First-principles data

When an excess Rh atom dissolved in OSG (SiCOH) with 1 methyl : 3 Si (charge q = -1, EF − E_VBM = Eg/2, mean of the per-cell minimum-energy sites) is calculated with DD-PBE0 on r²SCAN geometries (remark: not checked against measurements; the glass is a bond-switching model), the solution energy referenced to the isolated Rh atom is 1.56 eV.

We ran r2SCAN meta-GGA on the chromium interstitial (Crᵢ) in NbB₂ (P6/mmm, hexagonal) (remark: not checked against measurements; the ideal crystal is unstable in this method; it pushes an atom of B off its site) and found that its dissolution energy of Cr, referenced to bulk Cr is 7.27 eV.

We ran RPBE on r²SCAN geometries on Os on N's site in Nb2N (P-31m) (the lowest of the inequivalent sites, rich limits set by the pure elements or spontaneous vacancies, ignoring other compounds) (remark: not checked against measurements) and found that its dissolution energy of Os from bulk Os (Nb-rich) is 4.26 eV and its dissolution energy of Os from bulk Os (N-rich) is 6.69 eV.

We ran RPBE on rescaled r²SCAN geometries on O trapped at a vacancy of N in Nb4N3 (I4/mmm) (the lowest of the inequivalent N sites, O next to 6 Nb, including the vacancy's formation, O taken from H2O with release of H2, removed N referred to the pure element) (remark: not checked against measurements) and found that its solution energy without ZPE correction is 1.08 eV and its dissolution energy with r2SCAN zero-point correction is 0.86 eV.

We ran r2SCAN meta-GGA on the boron interstitial (Bᵢ) in CoSi₂ (Fm-3m, cubic) (most stable site, B replaces Co and kicks it off its lattice site, B bonded to 8 Si, displaced Co off-lattice, B from B₂H₆ releasing H₂) (remark: not checked against measurements; the lowest interstitial has a host atom off its site, which may take a high barrier to reach; in the undisturbed crystal it would dissolve less, bind to vacancies much more strongly and perhaps move faster) and found that its solution energy without ZPE correction is 0.91 eV and its E_sol (with ZPE) is 0.54 eV.

We ran optB86b-vdW on r²SCAN geometries on Ge on V's site in VN (P-6m2) (rich limits set by the pure elements or spontaneous vacancies, ignoring other compounds) (remark: not checked against measurements) and found that its dissolution energy of Ge from bulk Ge (V-rich) is 5.54 eV and its dissolution energy of Ge from bulk Ge (N-rich) is 2.81 eV.

When S trapped at a vacancy of N in TaN (P-62m) (S next to 5 Ta and 2 N, including the vacancy's formation, S taken from S2 gas, removed N referred to the pure element) is calculated with RPBE on rescaled r²SCAN geometries (remark: not checked against measurements), the solution energy without ZPE correction is 3.19 eV and the dissolution energy with r2SCAN zero-point correction is 3.26 eV.

We ran optB86b-vdW on r²SCAN geometries on N-site Au in orthorhombic MoN (#62) (remark: not checked against measurements; the perfect host can distort, which makes this less sure) and found that its dissolution energy of Au with bulk Au and N₂ as reference states is 7.12 eV.

When Mo on Hf's site in HfC (Fm-3m) is calculated with optB86b-vdW on r²SCAN geometries (remark: not checked against measurements), the defect formation energy of dissolved Mo, chemical potentials fixed by bulk Mo and bulk Hf is 2.09 eV.

When the copper interstitial (Cuᵢ) in RhSi (Pnma, orthorhombic) is calculated with RPBE on r²SCAN geometries (remark: not checked against measurements), the dissolution energy of Cu, referenced to bulk Cu is 1.94 eV.

We ran r2SCAN meta-GGA on an additional tin atom in the amorphous La₂O₃ matrix (charge state 0, averaged over the lowest-energy site in each cell) (remark: not checked against measurements; a learned potential made the glass; the glass settled further in some cells) and found that its E_sol (ref. bulk Sn) is 1.38 eV and its solution energy referenced to the isolated Sn atom is -1.74 eV.

We ran PBEsol on r²SCAN geometries on indium at the niobium position (InNb) in NbN (P-6m2, hexagonal) (chemical-potential range limited by precipitation of the pure elements or by vacancies forming spontaneously, without other compounds as competing phases) (remark: not checked against measurements) and found that its dissolution energy of In from bulk In (Nb-rich) is 5.07 eV and its dissolution energy of In from bulk In (N-rich) is 2.41 eV.

When calcium at the titanium position (CaTi) in Ti₃SiC₂ (P6₃/mmc, hexagonal) (lowest-energy inequivalent site) is calculated with RPBE on r²SCAN geometries (remark: not checked against measurements), the defect formation energy of dissolved Ca, chemical potentials fixed by bulk Ca and bulk Ti is 3.00 eV.

We ran r2SCAN meta-GGA on the zinc interstitial (Znᵢ) in V₂N (P-31m, trigonal) (remark: not checked against measurements) and found that its dissolution energy of Zn, referenced to bulk Zn is 5.22 eV.

When an extra Ag atom in amorphous SiBCN with 8% H (charge +1, Fermi level at mid-gap, mean over cells' lowest sites) is calculated with HSE06 on r²SCAN geometries (remark: not checked against measurements; the glass is a bond-switching model; the guest binds to a flaw of the glass in some cells; the glass settled further in some cells), the solution energy referenced to the isolated Ag atom is -1.48 eV.

We ran r2SCAN meta-GGA on Nb on Si's site in ZrSi2 (Cmcm) (the lowest of the inequivalent sites, rich limits set by the pure elements or spontaneous vacancies, ignoring other compounds) (remark: not checked against measurements) and found that its dissolution energy of Nb from bulk Nb (Zr-rich) is 0.55 eV and its dissolution energy of Nb from bulk Nb (Si-rich) is 1.34 eV.

When P at a vacancy trap on the N sublattice of HfN (Fm-3m, cubic) (P coordinated by 6 Hf, vacancy formation energy included, P referenced to P2 gas and removed N to elemental N) is calculated with RPBE on rescaled r²SCAN geometries (remark: not checked against measurements), the solution energy without ZPE correction is 2.30 eV and the dissolution energy with r2SCAN zero-point correction is 2.37 eV.

When Na substituting for Sc in cubic ScAl (Pm-3m) is calculated with PBEsol on r²SCAN geometries (remark: not checked against measurements), the defect formation energy of dissolved Na, chemical potentials fixed by bulk Na and bulk Sc is 1.58 eV.

We ran r²SCAN+rVV10 on rescaled r²SCAN geometries on Ar at a vacancy trap on the Si sublattice of TiSi₂ (Fddd, orthorhombic) (Ar neighbors: 5 Ti + 9 Si, incl. vacancy formation energy, μ(Ar) from Ar(g), μ(Si) from elemental Si) (remark: not checked against measurements) and found that its solution energy without ZPE correction is 6.21 eV and its dissolution energy with r2SCAN zero-point correction is 6.24 eV.

When titanium at the aluminum position (TiAl) in NbAl₃ (I4/mmm, tetragonal) (most stable of the symmetry-inequivalent sites, chemical-potential limits from the pure elements or the onset of spontaneous vacancies, other compounds neglected) is calculated with r2SCAN meta-GGA (remark: not checked against measurements), the dissolution energy of Ti from bulk Ti (Nb-rich) is -0.13 eV and the dissolution energy of Ti from bulk Ti (Al-rich) is 0.51 eV.

We ran PBEsol on rescaled r²SCAN geometries on N at a vacancy trap on the Ti sublattice of Ti₂AlC (P6₃/mmc, hexagonal) (N surrounded by 2 Al and 2 Ti, one Al transferred from the Al to the Ti sublattice, including the cost of creating the vacancy, N from NH₃ decomposition with H₂ evolution, removed Ti relative to the pure element) (remark: not checked against measurements) and found that its solution energy without ZPE correction is 4.17 eV and its dissolution energy with r2SCAN zero-point correction is 3.74 eV.

When one triplet O2 molecule in SiOₓ glass (x = 1.75, simulated as Si₄₀O₇₀) (most stable location in one simulation box, center-to-nearest-atom distance in undisturbed glass: 3.19 Å, shortest O···O contact: 3.10 Å) is calculated with PBE0-D3(BJ) on r²SCAN+rVV10 geometries (remark: not checked against measurements; the glass is a bond-switching model; the search can miss sites where the gas takes an electron or reacts), the binding energy of the dissolved species in the host (free gas as zero, negative if bound) is -0.25 eV.

We ran r2SCAN meta-GGA on Br at a vacancy trap on the Zr sublattice of ZrN (Fm-3m, cubic) (Br neighbouring 6 N and 4 Zr, vacancy creation included, Br from HBr precursor giving off H₂, Zr removed to its elemental phase) (remark: not checked against measurements) and found that its solution energy without ZPE correction is 7.36 eV and its E_sol (with ZPE) is 7.37 eV.

We ran RPBE on r²SCAN geometries on an additional antimony atom in the amorphous Cu₅₀Ta₅₀ matrix (optimized from starting points in the largest free-volume pockets, avg. over sites) (remark: not checked against measurements; a learned potential made the glass) and found that its E_sol (ref. bulk Sb) is 0.70 eV and its E_sol at the saddle point of the easiest hop, referenced to bulk Sb is 1.72 eV.